First-principles data

Calculations on an isolated slab with 6 metal-atom layers built from bulk ferroelectric Pca21 Hf0.5Zr0.5O2 in the (111) orientation (polar axis c, Hf and Zr in alternate planes, with 1 × (OH⁻ added on the positive face and H⁺ added on the negative face), doped with 2 La for Hf and 1 O vacancy per 45 Å² cell, dopants in the middle layers) with r2SCAN on r2SCAN+rVV10 geometries (remark: not checked against measurements; the doped film is only metastable) yield a dopant solution energy (source: hexagonal La2O3, sink: monoclinic HfO2) of 0.328 eV per La.
With one-shot HSE06 on r2SCAN+rVV10 orbitals and geometries, we obtain for a free-standing (001) film of 6 cation layers cut from antipolar orthorhombic (Pbca) ZrO2 (indexed on a 10.1 × 5.3 × 5.1 Å cell, bare, doped with 1 La for Zr and 1 interstitial H per 53 Å² cell, dopants in the outermost cation layer) (remark: not checked against measurements; includes a lasting rearrangement of the host) a solution energy E_sol referenced to h-La2O3, H2O and m-ZrO2 of -2.102 eV per La.